Simulation summary

rhombohedral InAlO3 (space group R3c); PBEsol+D3(BJ); heat of formation: -2.4 eV atom⁻¹
monoclinic As2Se3 (space group C2/m), two-dimensional crystal, 3 layers; HSE03 (remark: doubtful: the step to a band edge, which was taken from another method's bands, may not hold here); calculated bandgap: 1.0 eV [observed: bulk As2Se3 (amorphous): optical gap = 1.76 eV (Tauc plot)]
orthorhombic YTe3 (space group Cmcm), two-dimensional crystal, 1 layer; PBE+D3(BJ) (remark: doubtful); DOS near EF (about ±0.2 eV): 0.237 states/eV per atom
orthorhombic LaYAl2O6 (space group Imm2); RPBE; calculated maximum gap around the Fermi energy: 4.234 eV; calculated energy of the lowest unoccupied state relative to the highest occupied state: 4.234 eV